According to r2SCAN+D4, CdF2·2H2O (space group C2221, no. 20) has a magnetic moment per atom of 0.00 μB/atom.

At the hybrid DFT (HSE06) level, MgBeSe2 (space group I-42d, no. 122) shows a magnetic moment per atom of 0.00 μB/atom.

According to r2SCAN+rVV10, RbPb2Br5 (space group I4/mcm, no. 140) has a magnetic moment per atom of 0.00 μB/atom.

According to DFT (r2SCAN), rubidium orthovanadate (Rb3VO4) (space group Pnma, no. 62) has a magnetic moment per atom of 0.00 μB/atom.

According to r2SCAN+rVV10, Sb4Si3O12 (space group I-43d, no. 220) has a magnetic moment per atom of 0.00 μB/atom.

According to r2SCAN+U, NiTi(PO4)2 (space group C2/m, no. 12) has a magnetic moment per atom of 0.00 μB/atom.

According to optB86b-vdW, TlIn4O5(OH)Cl4 (space group Cmc21, no. 36) has a magnetic moment per atom of 0.00 μB/atom.

According to DFT (r2SCAN), Zn6In2AlAs3Se6 (space group Imm2, no. 44) has a magnetic moment per atom of 0.00 μB/atom.

According to DFT (r2SCAN), MoMn7As4 (space group P4mm) has a magnetic moment per atom of 0.00 μB/atom.

According to hybrid DFT (HSE06), CsGa(NH2)F3 (space group P212121, no. 19) has a magnetic moment per atom of 0.00 μB/atom.

At the DFT (r2SCAN) level, AISe (AgInSe2) (space group R-3m, no. 166) shows a magnetic moment per atom of 0.00 μB/atom.

According to hybrid DFT (HSE06), magnesium orthovanadate (Mg3V2O8) (space group R-3m, no. 166) has a magnetic moment per atom of 0.00 μB/atom.

According to r2SCAN+U, Sr7LaMn8Se8O48 (space group P1) (remark: the magnetic order is undecided) has a magnetic moment per atom of 0.01 μB/atom.

At the DFT (r2SCAN) level, LiSrCo25Ni15Al4B12 (space group R3m) shows a magnetic moment per atom of 0.66 μB/atom.

According to DFT (r2SCAN), Lu3Al3Ti2O12 (space group Ia-3d, no. 230) (remark: the magnetic order is undecided) has a magnetic moment per atom of 0.03 μB/atom.

At the DFT (r2SCAN) level, Nb4O9 (space group P4/m, no. 83) shows a magnetic moment per atom of 0.00 μB/atom.